Calculated properties

Crystal & Space group & Case & Method & Remark & Result \\
\hline
trigonal Ag2TcF6 & P-3m1 & - & PBEsol & doubtful: the average over energy may be far from the value at the Fermi level itself, and can even change the other way & density of states within about 0.2 eV of the Fermi level 1.589 states/eV per atom \\
orthorhombic Mg2CdY3Cu3 & Amm2 & -1.5% isotropic strain within the (001) plane & r2SCAN & - & density of states within about 0.2 eV of the Fermi level 0.743 states/eV per atom; energy relative to the unstrained cell 3.373 meV/atom; mean in-plane stress, positive in tension -1.634 GPa \\
cubic ZrCo5 & F-43m & - & r2SCAN & - & density of states within about 0.2 eV of the Fermi level 1.112 states/eV per atom; spin polarisation near the Fermi level -62.35 %; shear modulus (Hill average) 61.43 GPa; Young's modulus (Hill average) 165.2 GPa; elastic constant C11 221.7 GPa; elastic constant C12 155.2 GPa \\
Ni2Ag2In5Bi & P3m1 & at 2 GPa & PBEsol & doubtful & density of states within about 0.2 eV of the Fermi level 0.461 states/eV per atom \\
BaIr2B2 & I4/mmm & - & r2SCAN & - & density of states within about 0.2 eV of the Fermi level 0.233 states/eV per atom \\
Co2Ag2Sn3 & Amm2 & - & HSE06 & - & density of states within about 0.2 eV of the Fermi level 0.291 states/eV per atom; spin polarisation near the Fermi level 9.08 %; largest spin moment on one atom 1.907 μB \\
rhombohedral In3AlP4 & R-3m & uniaxial strain ε = +3% along [0001] & OFR2 & doubtful & density of states within about 0.2 eV of the Fermi level 0.497 states/eV per atom \\
monoclinic TaVCo2 & P2_1/m & - & SCAN+rVV10 & - & density of states within about 0.2 eV of the Fermi level 0.556 states/eV per atom \\
orthorhombic Al2ZnN & Cmcm & - & PBEsol & - & density of states within about 0.2 eV of the Fermi level 0.198 states/eV per atom \\
orthorhombic TiZr2N & Immm & - & rMS-RPBEl & - & density of states within about 0.2 eV of the Fermi level 0.706 states/eV per atom; mean Fermi velocity 3.026 10⁵ m/s \\
cubic MnPtNiIn & F-43m & under an applied pressure of 4 GPa & PBEsol & - & density of states within about 0.2 eV of the Fermi level 0.588 states/eV per atom; mean Fermi velocity 5.303 10⁵ m/s; spin polarisation near the Fermi level -28.32 %; largest spin moment on one atom 3.615 μB \\
rhombohedral Mg2SnHg2S5 & R3m & under an applied pressure of 4 GPa & HSE06 & - & density of states within about 0.2 eV of the Fermi level 0.115 states/eV per atom \\